Formula; Space group; Case; Method; Remark; Result; observed
SnAu3Mg2La3; Amm2; (010) face, a half-occupied layer of Mg termination above Au and, on the other side, a half-occupied layer of Mg termination above LaAuSn; r2SCAN; -; "average surface energy 1.04 J/m²; azimuthally averaged mean surface stress (tensile > 0) 1.1 N/m"; -
Sr3Al2P4; C2/c; interstitial Al; r2SCAN with HSE06 band edges; -; "transition level ε(0/-) measured from the VBM 1.92 eV; transition level ε(0/-) measured down from the CBM 0.06 eV"; -
wurtzite-kesterite copper zinc silicon sulfide; -; missing sulfur atom, site 2a at 0.62 0.14 0.99; r2SCAN with HSE06 band edges; -; "E_ZPL (hole capture, initial charge -1) 2.02 eV; lattice reorganization energy λ (h⁺ capture, initial q = -1) 0.43 eV; peak photon energy emitted if hole capture by the -1 charge state is radiative 1.59 eV; luminescence band width at 300 K for capture of a hole by the defect with charge -1 0.36 eV"; -
InAgSiSe4; I-4; (110) face, a half-occupied layer of Se termination above In, from the bulk band edges; HSE06; -; IP 5.88 eV; -
PbTe3; P4/nmm; (001) face, 2 Te termination above Pb; r2SCAN+rVV10; -; γ_surf 0.27 J/m²; -
bixbyite indium(III) oxide; Ia-3; (110) face, InO2 termination above In2O2, from the bulk band edges; r2SCAN; -; IP 6.35 eV; In2O3 (Ia-3): ionisation energy = 8.15 eV
CrCa2SbO6; P21/c; neutral missing calcium atom, Ca-rich; r2SCAN+U; -; change in net magnetisation -2 Bohr magnetons; -
Tl3BSe3; P21/m; Tl on Se's site, site 2e at 0.31 0.25 0.55, in the growth that favours it most; r2SCAN+rVV10 with HSE06 band edges; further charges may be stable; defect formation enthalpy with the Fermi energy at midgap 2.49 eV; -